At the PBEsol level, S5Sn6 (#12) shows a formation energy of -0.4 eV per atom. At the vdW-DF2 level, BrCClY2 (#1) (remark: doubtful: it includes the strain energy of another functional's geometry) shows a formation energy of -1.7 eV per atom.